First-principles data

BaMo3B3 [Pm-3n] by PBEsol, harmonic => lowest optical phonon at Γ (negative if imaginary) by PBEsol -101 cm⁻¹, highest phonon at Γ without the LO shift by PBEsol 689 cm⁻¹, lowest phonon among the waves that double the cell (negative if imaginary) by PBEsol -19 cm⁻¹, most imaginary phonon (negative, or 0 if there is none) by PBEsol -101 cm⁻¹, top of the phonon spectrum by PBEsol 697 cm⁻¹
Ac4Rh3P [Pm-3m] by PBEsol, harmonic => lowest optical phonon at Γ (negative if imaginary) by PBEsol 36 cm⁻¹, highest phonon at Γ without the LO shift by PBEsol 231 cm⁻¹, lowest phonon among the waves that double the cell (negative if imaginary) by PBEsol 28 cm⁻¹, most imaginary phonon (negative, or 0 if there is none) by PBEsol 0 cm⁻¹, top of the phonon spectrum by PBEsol 254 cm⁻¹, mean phonon frequency by PBEsol 95 cm⁻¹
La2BiBr2 [R-3m] by PBEsol, harmonic => lowest optical phonon at Γ (negative if imaginary) by PBEsol 62 cm⁻¹, highest phonon at Γ without the LO shift by PBEsol 155 cm⁻¹, lowest phonon among the waves that double the cell (negative if imaginary) by PBEsol 8 cm⁻¹, most imaginary phonon (negative, or 0 if there is none) by PBEsol 0 cm⁻¹, top of the phonon spectrum by PBEsol 158 cm⁻¹, mean phonon frequency by PBEsol 92 cm⁻¹
LiSrPtSb [F-43m] by PBEsol, harmonic => lowest optical phonon at Γ (negative if imaginary) by PBEsol 53 cm⁻¹, highest phonon at Γ without the LO shift by PBEsol 262 cm⁻¹, lowest phonon among the waves that double the cell (negative if imaginary) by PBEsol -20 cm⁻¹, most imaginary phonon (negative, or 0 if there is none) by PBEsol -30 cm⁻¹, top of the phonon spectrum by PBEsol 282 cm⁻¹